Within CCSD(T)//ωB97X-D3(BJ), the homogeneous gas reaction VOCl<sub>3</sub> + SiH<sub>2</sub> → VO(SiH<sub>2</sub>Cl)Cl<sub>2</sub> (bond insertion) (remark: the same calculation in ωB97M-V missed its lab check on activation energies; its basis overbinds saddles with such heavy atoms, so the barrier is probably too low) is found to have an activation enthalpy at 298 K (from separated reactants, singlet path) of -20.5 kJ/mol.
the symmetric tilt grain boundary (107)[010] of C11b-type MoSi<sub>2</sub> was studied in PBEsol + Landauer transport (remark: the same calculation in r2SCAN missed its lab check on pure metals' clean boundaries; sensitive to the cell, as the crystal has few channels), where its specific resistance equals 9.01 fΩ m², its mean electron reflection probability equals 57.7 % and its Landauer conductance per area equals 0.06407 ×10¹⁵ S/m².
wurtzite-type AlN containing Hf at 6.25% of cation sites and charge-balancing cation vacancies at 2.08% of cation sites ((0001) growth plane, -2% biaxial strain, disorder represented by a single quasi-random Al<sub>44</sub>Hf<sub>3</sub>N<sub>48</sub> supercell) was studied in r2SCAN+rVV10, where its mean Bader charge of Al equals 2.50 e, its mean Bader charge of Hf equals 2.33 e and its mean Bader charge of N equals -2.44 e.
Within r2SCAN+rVV10, the removal of one surface atom as SiH(g) on Si(111), each top Si atom capped by one H, after adsorption of 1.7 H nm⁻² (surface area of 1.15 nm² per cell) (remark: not checked against measurements; a rebuilt layer, which a real surface needn't reach; an upper bound) is found to have a removal energy (at the easiest site found, with any ligands taken from the surface) of 7.04 eV.
Within r2SCAN+rVV10, substoichiometric polar Pca2_1 HfO<sub>2</sub> with uncompensated oxygen vacancies occupying 1.56% of the O sublattice ((111) film, biaxial misfit strain 0%, Hf<sub>32</sub>O<sub>63</sub> computational cell, one domain, axis 1 longest, P defined relative to fluorite and pointing along axis 3) (remark: not checked against measurements) is found to have an elastic constant C11 of 410 GPa, an elastic constant C22 of 412 GPa, an elastic constant C33 of 393 GPa, an elastic constant C23 of 132 GPa, an elastic constant C13 of 120 GPa and an elastic constant C12 of 160 GPa.
In_ad on free-standing ML 2H-MoTe<sub>2</sub> was studied in HSE06 hybrid DFT (remark: such sites, shapes and spins missed their lab check), where its height of the In atom above the sheet's outer atomic plane (charge 0) equals 2.38 Å, its Bader charge of the In atom (charge 0) equals 0.58 e, its distance from the In atom to its nearest neighbour, Te (charge -1) equals 3.10 Å, its height of the In atom above the sheet's outer atomic plane (charge -1) equals 2.25 Å and its Bader charge of the In atom (charge -1) equals 0.53 e.
Within B2GP-PLYP-D3(BJ)//ωB97X-D3(BJ), the removal of one fluorine atom from an isolated SiF<sub>3</sub>(OSiH<sub>3</sub>) molecule to leave SiF<sub>2</sub>(OSiH<sub>3</sub>) (remark: not checked against measurements) is found to have a bond dissociation energy at 0 K of 6.98 eV.
A Cl atom (bonded to Ga; accepting an H bond from O; one of 3 alike) of intact adsorbed GaCl3 on Al<sub>2</sub>O<sub>3</sub> (amorphous, 7.2 surface OH per nm²) (θ = 0.90 nm⁻²) was studied in r2SCAN on r2SCAN+rVV10 geometries (remark: one small patch, and a learned potential made the glass; the surface is metastable, as it has a lower form; a bond of the surface opens), where its Bader charge of Cl (ground state) equals -0.59 e, its Bader charge of Cl (with the core hole, counting its charge) equals 0.12 e, its adsorbate's gain of Bader electrons with the core hole (which overstates the charge transfer) equals 0.12 and its range of the initial-state Cl 2p3/2 shifts over the like atoms (highest less lowest) equals 0.20 eV.
Within a collision-limit estimate on ωB97M-V//PBE0-D3(BJ), the gas-phase reaction Si(CH2tBu)(OMe)3 → Si(OMe)3 + CH2tBu (remark: not checked against measurements) is found to have a log10 of an upper bound on the high-pressure rate constant in s⁻¹ (200 °C) of -23.7, a log10 of an upper bound on the high-pressure rate constant in s⁻¹ (300 °C) of -15.9 and a log10 of an upper bound on the high-pressure rate constant in s⁻¹ (400 °C) of -10.5.
Within LAK ΔSCF on r2SCAN geometries, an In atom (neighbours O at 2.05, 2.09, 2.11, 2.13 and 2.16 Å; nearest metal Zn at 3.07 Å; 2.3 Å from the defect) at an O vacancy (charge +2; the missing O was bonded to 3 In and 1 Ga; nearest metals In at 2.2 Å, In at 2.3 Å, Ga at 2.3 Å, In at 2.7 Å and In at 3.4 Å) in a-InGaZnO<sub>4</sub> (cooling rate 270 K/ps) (remark: not checked against measurements; a learned potential made the glass; the structure isn't a minimum in HSE06; without the cell's charged background, about 0.2 eV higher per unit of positive charge) is found to have a core-level In 3d binding-energy shift (relative to its element's mean in the defect-free film) of 0.19 eV.
Within r2SCAN meta-GGA, a-SiO<sub>2</sub> of ordinary density, built by bond switching, containing one interstitial Zn atom (defect charge 0, energetically preferred site of each cell, arithmetic mean over cells) (remark: not checked against measurements; the glass is a bond-switching model) is found to have a solution energy (against bulk Zn) of 1.39 eV and a solution energy (against a free Zn atom) of -0.08 eV.
The reaction P-O + HF → P-F + H-O of one molecule with one P-O bond in Si<sub>32</sub>P<sub>4</sub>O<sub>74</sub> model of phosphosilicate glass with one phosphorus atom per eight silicon atoms (for the bond that gave the lowest TS in the search) was studied in rev-vdW-DF2 on r2SCAN+rVV10 geometries (remark: barely checked against measurements; the glass is a bond-switching model; probably about 0.2 eV too low, to judge by coupled cluster on molecules; a higher saddle may lie on the way; the molecule is no longer intact at the start; the H passes by way of another atom), where its activation barrier (from the molecule's lowest state beside the bond) equals 0.83 eV.